{"compound": "SnPb3STeSe2", "space_group": "Pmm2", "system": "+2% uniaxial strain along [100]", "method": "optB88-vdW", "remark": "without LO-TO splitting", "highest zone-center phonon frequency [cm-1]": 169}
{"compound": "GaGe5", "space_group": "P-6m2", "method": "SevenNet-l3i5 (machine-learned potential)", "remark": "without LO-TO splitting", "highest zone-center phonon frequency [cm-1]": 97}
{"compound": "cubic Eu₂FeH₆", "space_group": "No. 225", "system": "-0.5% isotropic strain within the (001) plane", "method": "PBEsol", "remark": "without LO-TO splitting", "highest zone-center phonon frequency [cm-1]": 1599}
{"compound": "BAl3N2As2", "space_group": "Cm", "method": "PBEsol", "remark": "without LO-TO splitting", "highest zone-center phonon frequency [cm-1]": 795}
{"compound": "orthorhombic Sr₂CdO₃", "space_group": "No. 44", "system": "+1.6% isotropic strain within the (001) plane", "method": "r2SCAN", "remark": "without LO-TO splitting", "highest zone-center phonon frequency [cm-1]": 465}
{"compound": "rhombohedral CdPbF₆", "space_group": "No. 148", "method": "PBEsol", "remark": "without LO-TO splitting", "highest zone-center phonon frequency [cm-1]": 502}
{"compound": "trigonal RbLiTiF₆", "space_group": "No. 149", "method": "PBEsol", "remark": "without LO-TO splitting", "highest zone-center phonon frequency [cm-1]": 598}
{"compound": "rock-salt indium(II) telluride", "system": "-2% uniaxial strain parallel to [111]", "method": "PBEsol", "remark": "without LO-TO splitting", "highest zone-center phonon frequency [cm-1]": 92}